Relaxed structures from a DFT study of an ordered monolayer of the phosphonic acid C11H23O3P (R-PO(OH)2 → RPO3H* + H*, R = undec-10-enyl, H* on a surface anion) on bare monoclinic ZrO2(-111)

They can include metastable forms, forms that only their symmetry keeps from distorting, and reference structures, such as a clean host or a free molecule. Many lattices were held, and may come from another functional. Learned potentials proposed many of the starting structures, and made any amorphous part.

A slab (22 C, 46 H, 30 O, 2 P and 12 Zr atoms), relaxed in rev-vdW-DF2 with the first 12 atoms held:
112
Lattice="6.3199 3.705 0 -5.6504 3.705 0 0 0 42" pbc="T T F"
O -3.968 3.232 1
O 5.032 4.147 1.446
O -1.214 4.237 1.537
Zr -2.443 2.347 1.899
O 2.582 4.364 1.926
O 1.8 2.027 2.142
Zr 3.832 2.599 2.155
Zr 0.589 0.353 2.428
Zr 0.657 3.833 2.431
O 0.226 5.848 2.948
O -0.562 2.257 3.149
O -3.377 3.098 3.498
O 3.765 2.953 4.146
O 1.044 3.914 4.528
O 0.244 0.297 4.752
Zr -0.114 5.779 5.09
Zr -0.272 2.303 5.299
O -1.399 4.163 5.255
Zr -3.358 3.549 5.511
O -2.23 1.72 5.566
Zr 2.819 3.845 5.79
O 1.794 1.87 6.054
O 1.664 5.678 6.334
O 4.536 2.953 6.677
O -0.28 2.662 7.368
O -3.031 3.667 7.73
O 2.44 3.7 7.928
Zr 1.431 1.75 8.171
O 0.204 0.137 8.527
Zr 1.986 5.714 8.541
Zr 4.531 3.336 8.748
O -0.013 5.109 8.675
Zr -1.252 3.51 9.027
O -2.306 1.611 9.165
O -2.491 5.421 9.52
O 0.491 2.598 9.859
H -2.502 5.42 10.502
H 0.508 1.94 10.618
O 1.784 5.931 10.694
O 5.033 3.118 10.844
O -1.66 3.698 11.191
P 0.754 6.779 11.532
H 3.029 5.442 11.65
O 0.686 0.776 11.758
O 3.721 5.363 12.392
P -1.744 2.978 12.53
H 0.1 1.764 12.592
H 0.167 4.986 12.997
O -0.368 2.558 13.129
C 0.619 5.979 13.15
H -3.499 4.271 13.407
H 1.651 5.784 13.488
C -2.49 4.026 13.778
H -1.93 4.975 13.799
H 4.475 3.265 13.896
H -0.354 0.411 14.25
C -0.125 6.811 14.203
H -3.04 2.4 15.116
C -2.534 3.382 15.168
H -1.505 3.172 15.513
H -0.533 5.206 15.624
C -0.067 6.208 15.61
H -4.295 4.432 15.868
H 0.989 6.045 15.894
C -3.245 4.278 16.181
H -2.783 5.282 16.167
H 3.853 3.572 16.361
H -0.936 0.706 16.607
C 4.912 3.408 16.646
H -3.684 2.729 17.633
C -3.201 3.725 17.603
H -2.145 3.551 17.892
H -1.154 5.589 18.132
C -0.673 6.583 18.08
H 0.726 1.086 18.368
H 0.383 6.418 18.362
H 2.251 1.947 18.562
C -3.858 4.649 18.628
H 3.258 3.969 18.826
H -1.529 1.117 19.011
C 4.324 3.82 19.093
H -4.21 3.132 20.133
C -3.743 4.134 20.06
H -2.672 3.978 20.305
C 4.423 3.343 20.543
H 3.943 2.352 20.644
H -0.164 6.891 20.804
H 0.214 1.516 20.861
H 1.752 2.359 21.031
C 1.283 1.359 21.099
H 2.723 4.454 21.315
H -2.067 1.622 21.379
C 3.801 4.328 21.534
C -4.232 4.532 22.524
H -4.719 3.541 22.6
H -3.164 4.353 22.753
C 3.98 3.929 23.006
H 3.461 2.978 23.214
H 5.055 3.729 23.177
H -0.182 2.064 23.296
C 0.843 1.776 23.587
H 1.431 2.708 23.589
H -2.411 2.303 23.734
C 3.516 5.004 23.945
C 0.829 1.161 24.959
C 2.681 4.862 24.978
H -0.075 0.602 25.232
H 2.247 3.898 25.252
H 2.771 1.743 25.606
H 2.407 5.72 25.593
C 1.842 1.21 25.829
H -3.864 4.422 26.801

A slab (22 C, 46 H, 30 O, 2 P and 12 Zr atoms), relaxed in rev-vdW-DF2 with the first 12 atoms held:
112
Lattice="6.3199 3.705 0 -5.6504 3.705 0 0 0 42" pbc="T T F"
O -3.968 3.232 1
O 5.032 4.147 1.446
O -1.214 4.237 1.537
Zr -2.443 2.347 1.899
O 2.582 4.364 1.926
O 1.8 2.027 2.142
Zr 3.832 2.599 2.155
Zr 0.589 0.353 2.428
Zr 0.657 3.833 2.431
O 0.226 5.848 2.948
O -0.562 2.257 3.149
O -3.377 3.098 3.498
O 3.767 2.96 4.145
O 1.045 3.915 4.526
O 0.243 0.298 4.753
Zr -0.112 5.78 5.088
O -1.4 4.164 5.246
Zr -0.271 2.306 5.304
Zr -3.357 3.551 5.511
O -2.226 1.723 5.581
Zr 2.818 3.847 5.787
O 1.797 1.871 6.05
O 1.663 5.678 6.329
O 4.526 2.941 6.675
O -0.26 2.696 7.37
O -3.019 3.677 7.737
O 2.447 3.701 7.93
Zr 1.443 1.755 8.17
O 0.193 0.15 8.46
Zr 1.994 5.722 8.538
Zr 4.54 3.334 8.733
O -0.024 5.13 8.71
Zr -1.248 3.505 9.042
O -2.282 1.608 9.138
O -2.483 5.423 9.555
O 0.506 2.593 9.857
H -2.565 5.396 10.533
H 0.568 1.967 10.636
O 1.774 6.01 10.6
O 5.071 3.309 10.92
O -1.639 3.619 11.208
P 0.855 6.833 11.525
O 0.825 0.805 11.793
H 4.3 4.524 11.78
P -1.619 2.881 12.54
O 3.97 5.192 12.473
H 0.315 1.86 12.633
H 0.24 4.975 12.871
O -0.165 2.673 13.101
C 0.728 5.938 13.089
H 1.762 5.678 13.37
H -3.467 4.024 13.475
C -2.443 3.817 13.82
H -1.93 4.794 13.852
H 4.614 3.173 13.953
C 0.025 6.707 14.214
H -0.205 0.307 14.306
H -2.913 2.158 15.141
C -2.411 3.141 15.195
H -1.364 2.933 15.481
H -0.359 5.02 15.538
C 0.109 6.021 15.58
H 1.169 5.839 15.838
H -4.131 4.186 15.999
C -3.074 4.005 16.266
H -2.596 5.002 16.28
H 4.04 3.333 16.419
C 5.104 3.158 16.677
H 5.571 4.163 16.687
H -3.471 2.389 17.653
C -2.989 3.386 17.659
H -1.925 3.199 17.91
H -0.939 5.262 18.086
C -0.457 6.257 18.078
H 0.605 6.075 18.333
H 0.963 0.715 18.514
H 2.497 1.554 18.727
C -3.619 4.256 18.745
H 3.491 3.605 18.91
H 5.028 4.444 19.111
C 4.561 3.44 19.15
C -3.48 3.659 20.143
H -3.957 2.659 20.167
H -2.407 3.479 20.357
C 4.686 2.89 20.571
H -1.446 5.601 20.632
H 0.103 6.422 20.803
H 0.501 1.003 21.043
H 2.049 1.826 21.227
C -4.076 4.532 21.247
H 3.004 3.961 21.434
H 4.535 4.831 21.506
C 4.086 3.825 21.622
C -3.911 3.916 22.635
H -4.404 2.925 22.664
H -2.839 3.717 22.827
C 4.301 3.354 23.068
H 3.784 2.396 23.245
H -0.271 6.847 23.199
H 0.171 1.42 23.512
C 1.197 1.099 23.767
H 1.8 2.019 23.822
H -2.097 1.7 23.878
C 3.871 4.383 24.073
C -4.46 4.099 25.093
C 3.114 4.177 25.154
H 0.993 7.161 25.293
H 2.723 3.192 25.415
H -2.59 4.777 25.847
H 2.862 5.001 25.823
C -3.483 4.164 26.001
H -3.531 3.604 26.937

A slab (22 C, 46 H, 30 O, 2 P and 12 Zr atoms), relaxed in rev-vdW-DF2 with the first 12 atoms held:
112
Lattice="6.3199 3.705 0 -5.6504 3.705 0 0 0 42" pbc="T T F"
O -3.968 3.232 1
O 5.032 4.147 1.446
O -1.214 4.237 1.537
Zr -2.443 2.347 1.899
O 2.582 4.364 1.927
O 1.8 2.027 2.142
Zr 3.832 2.599 2.155
Zr 0.589 0.353 2.428
Zr 0.657 3.833 2.431
O 0.226 5.848 2.948
O -0.562 2.257 3.149
O -3.377 3.098 3.498
O 3.751 2.946 4.138
O 1.04 3.885 4.526
O 0.261 0.32 4.748
Zr -0.109 5.772 5.067
Zr -0.263 2.296 5.327
O -1.386 4.158 5.304
O -2.223 1.717 5.535
Zr -3.364 3.532 5.516
Zr 2.795 3.881 5.783
O 1.836 1.86 6.141
O 1.646 5.687 6.287
O 4.535 2.984 6.618
O -0.271 2.632 7.412
O -2.997 3.462 7.744
O 2.542 3.888 7.94
Zr 1.508 1.675 8.238
O -5.442 3.818 8.431
Zr 4.548 3.28 8.614
O 0.048 5.144 8.558
Zr 1.979 5.76 8.719
Zr -1.232 3.621 8.964
O -2.327 5.492 9.194
O -2.212 1.563 9.554
O 0.493 2.53 9.832
O -3.645 3.677 10.364
H -2.174 1.469 10.528
H 0.922 2.942 10.605
O 1.469 5.065 10.824
O -0.519 6.697 10.96
O -0.929 4.186 11.063
H 3.25 2.109 11.372
P 0.061 5.305 11.421
H -0.273 0.234 11.719
P -3.734 4.154 11.802
O 2.529 1.903 12.022
O 0.451 0.69 12.315
H -1.902 2.853 12.446
H 2.875 5.685 12.532
C -2.932 2.911 12.838
C 0.126 5.296 13.231
H 0.198 3.129 13.388
H 1.77 3.896 13.382
H -0.923 5.411 13.563
H 0.669 6.183 13.59
C 0.745 4.007 13.776
H -1.17 1.689 14.448
C -2.887 2.997 14.366
H 3.607 4.553 14.493
H -2.347 3.904 14.692
H -3.906 3.072 14.79
C -2.183 1.736 14.891
C 0.786 3.952 15.302
H 0.954 1.801 15.399
H 2.5 2.643 15.358
H -0.242 4.001 15.712
H 1.308 4.846 15.696
C 1.484 2.687 15.799
H -0.342 0.306 16.36
C -2.073 1.604 16.409
H 4.438 3.152 16.373
H -1.537 2.476 16.829
C 4.968 4.019 16.815
H 3.237 5.328 16.864
C 1.587 2.582 17.319
H -2.315 5.016 17.326
H -3.842 4.137 17.366
H 2.101 3.477 17.718
H 0.572 2.597 17.763
C -3.327 5.027 17.775
H -0.331 5.367 18.249
H 1.193 6.252 18.244
C 5.096 3.817 18.325
C 0.184 6.236 18.701
H -0.702 0.979 18.772
H 4.087 3.809 18.781
H -2.952 2.744 19.249
H -1.436 3.639 19.304
C -3.211 4.885 19.294
H 1.425 1.173 19.74
H 2.942 2.071 19.715
C -2.463 3.62 19.715
H 2.099 4.825 19.994
H 0.637 3.861 20.197
C 0.328 6.023 20.209
C 1.144 4.774 20.559
H -0.671 5.963 20.681
H 0.815 6.911 20.655
H 4.23 4.936 20.968
C -2.407 3.404 21.232
C -1.83 2.072 21.622
H -3.442 3.475 21.624
H -1.844 4.218 21.726
C 1.455 4.633 22.024
H 1.679 2.525 22.112
C 1.717 3.481 22.643
H 1.506 5.567 22.6
C -1.083 1.836 22.702
H -0.732 0.829 22.941
H -0.802 2.636 23.391
H 1.98 3.448 23.702

A slab (11 C, 23 H, 27 O, 1 P and 12 Zr atoms), relaxed in rev-vdW-DF2 with the first 12 atoms held:
74
Lattice="6.3199 3.705 0 -5.6504 3.705 0 0 0 42" pbc="T T F"
O -3.968 3.232 1
O 5.032 4.147 1.446
O -1.214 4.237 1.537
Zr -2.443 2.347 1.899
O 2.582 4.364 1.927
O 1.8 2.027 2.142
Zr 3.832 2.599 2.155
Zr 0.589 0.353 2.428
Zr 0.657 3.833 2.431
O 0.226 5.848 2.948
O -0.562 2.257 3.149
O -3.377 3.098 3.498
O 3.754 2.944 4.138
O 1.041 3.891 4.528
O 0.258 0.315 4.752
Zr -0.112 5.779 5.077
Zr -0.264 2.302 5.33
O -1.389 4.164 5.291
O -2.225 1.723 5.538
Zr -3.357 3.54 5.51
Zr 2.816 3.862 5.775
O 1.823 1.861 6.12
O 1.656 5.678 6.294
O 4.545 3 6.63
O -0.283 2.648 7.416
O -3.017 3.495 7.748
O 2.514 3.812 7.94
Zr 1.488 1.695 8.221
O 0.204 0.135 8.519
O -0.01 5.16 8.477
Zr 1.949 5.75 8.566
Zr 4.49 3.258 8.694
Zr -1.196 3.641 9.016
O -2.406 5.401 9.283
O -2.321 1.69 9.542
O 0.487 2.529 9.858
H 4.023 5.167 10.498
H 0.775 2.882 10.718
O 1.527 5.574 10.656
O 5.003 3.185 10.792
O -0.698 4.347 11.098
P 0.106 5.647 11.327
H 3.197 2.057 12.736
C 0.37 5.854 13.103
H 1.337 5.373 13.334
H 0.498 6.937 13.279
H 0.68 1.862 13.608
C 3.514 2.155 13.792
H -0.8 4.177 13.764
H 3.534 3.24 14.015
C -0.741 5.258 13.975
H -3.151 4.075 14.45
H -1.687 1.689 14.568
C 1.079 1.984 14.636
C -3.143 5.153 14.702
H 1.078 3.072 14.836
H -0.442 5.354 15.037
H 0.16 0.197 15.444
H 2.345 5.082 15.374
C 0.15 1.287 15.634
C -1.29 1.791 15.599
H -2.785 5.214 15.75
H -1.304 2.873 15.825
H 4.158 3.675 16.389
C 2.643 5.226 16.433
H -3.751 2.605 16.629
C 4.101 4.765 16.569
H 0.556 1.416 16.657
H 1.764 3.389 17.292
C 1.684 4.485 17.313
H 4.443 4.925 17.608
C 0.76 5.051 18.093
H 0.648 6.139 18.147
H 0.082 4.454 18.708

A slab (11 C, 23 H, 27 O, 1 P and 12 Zr atoms), relaxed in rev-vdW-DF2 with the first 12 atoms held:
74
Lattice="6.3199 3.705 0 -5.6504 3.705 0 0 0 42" pbc="T T F"
O -3.968 3.232 1
O 5.032 4.147 1.446
O -1.214 4.237 1.537
Zr -2.443 2.347 1.899
O 2.582 4.364 1.927
O 1.8 2.027 2.142
Zr 3.832 2.599 2.155
Zr 0.589 0.353 2.428
Zr 0.657 3.833 2.431
O 0.226 5.848 2.948
O -0.562 2.257 3.149
O -3.377 3.098 3.498
O 3.753 2.941 4.139
O 1.04 3.89 4.528
O 0.258 0.315 4.751
Zr -0.113 5.778 5.078
Zr -0.265 2.3 5.33
O -1.389 4.164 5.298
O -2.228 1.722 5.533
Zr -3.358 3.538 5.51
Zr 2.816 3.861 5.775
O 1.823 1.859 6.121
O 1.654 5.677 6.295
O 4.548 3.006 6.631
O -0.289 2.637 7.417
O -3.022 3.489 7.751
O 2.513 3.81 7.938
Zr 1.483 1.691 8.221
O 0.205 0.128 8.532
O -0.017 5.155 8.47
Zr 1.944 5.741 8.567
Zr 4.489 3.256 8.695
Zr -1.205 3.638 9.014
O -2.41 5.404 9.279
O -2.324 1.686 9.548
O 0.486 2.534 9.856
H 4.031 5.157 10.502
H 0.792 2.89 10.708
O 1.512 5.527 10.653
O 5.017 3.182 10.798
O -0.738 4.341 11.091
P 0.094 5.626 11.323
H -3.142 2.578 12.524
H -5.032 4.024 13.089
C 0.307 5.778 13.103
H -0.71 2.82 13.507
H 0.531 4.764 13.47
H -0.699 6.035 13.478
C -3.523 2.52 13.559
C 1.362 6.764 13.623
H 2.79 5.149 13.825
H -2.535 4.326 14.229
C -1.158 2.682 14.51
H 1.563 2.926 14.472
C -2.574 3.254 14.504
H -1.201 1.589 14.676
H 1.118 6.979 14.681
H 3.856 3.295 15.207
C 1.187 2.821 15.511
H -2.99 3.217 15.531
H -0.271 4.414 15.46
C -0.257 3.314 15.572
H 1.216 1.737 15.73
C 3.592 3.131 16.273
H 2.051 4.653 16.276
C 2.132 3.563 16.455
H -1.957 5.752 16.454
H -0.673 3.113 16.579
H -1.88 1.271 17.14
C 4.559 3.884 17.134
H 1.824 3.399 17.505
C 5.532 3.335 17.867
H 0.032 5.957 17.894
H -0.11 0.239 18.469

A slab (11 C, 23 H, 27 O, 1 P and 12 Zr atoms), relaxed in rev-vdW-DF2 with the first 12 atoms held:
74
Lattice="6.3199 3.705 0 -5.6504 3.705 0 0 0 42" pbc="T T F"
O -3.968 3.232 1
O 5.032 4.147 1.446
O -1.214 4.237 1.537
Zr -2.443 2.347 1.899
O 2.582 4.364 1.927
O 1.8 2.027 2.142
Zr 3.832 2.599 2.155
Zr 0.589 0.353 2.428
Zr 0.657 3.833 2.431
O 0.226 5.848 2.948
O -0.562 2.257 3.149
O -3.377 3.098 3.498
O 3.754 2.946 4.138
O 1.041 3.891 4.528
O 0.259 0.317 4.751
Zr -0.112 5.78 5.077
Zr -0.264 2.303 5.331
O -1.389 4.166 5.289
O -2.225 1.724 5.54
Zr -3.357 3.543 5.51
Zr 2.817 3.862 5.774
O 1.823 1.862 6.121
O 1.656 5.68 6.293
O 4.545 3 6.629
O -0.283 2.654 7.416
O -3.017 3.499 7.746
O 2.514 3.813 7.938
Zr 1.486 1.699 8.223
O 0.204 0.137 8.513
O -0.01 5.164 8.477
Zr 1.952 5.752 8.558
Zr 4.491 3.261 8.694
Zr -1.197 3.646 9.017
O -2.408 5.404 9.284
O -2.321 1.692 9.537
O 0.479 2.529 9.857
H 4.017 5.17 10.493
O 1.536 5.568 10.645
H 0.751 2.865 10.73
O 5.011 3.186 10.788
O -0.695 4.352 11.108
P 0.119 5.649 11.321
H 1.728 3.292 12.598
C 0.382 5.908 13.083
H 0.551 6.993 13.2
H 2.487 5.493 13.334
H -2.737 4.833 13.533
C 1.483 3.604 13.632
H -0.582 5.678 13.564
C 1.526 5.132 13.742
H 0.463 3.23 13.841
H 3.484 3.406 14.404
H -1.731 2.746 14.533
C -3.069 5.152 14.542
C 2.486 2.971 14.599
H 1.576 1.006 14.682
H 1.525 5.402 14.814
H -0.637 0.725 15.352
H -1.111 5.025 15.478
C -2.011 3.059 15.559
H 2.223 3.278 15.631
C -2.118 4.582 15.601
H -3.008 2.622 15.749
C -0.895 0.944 16.409
H -0.015 2.929 16.398
C -1.01 2.469 16.552
H 4.442 4.179 16.589
H -2.456 4.901 16.606
C 0.134 0.319 17.301
H 1.128 0.786 17.287
H -1.31 2.722 17.586
H -0.375 6.172 18.131
C 0.6 6.666 18.084
H 1.395 6.251 18.708
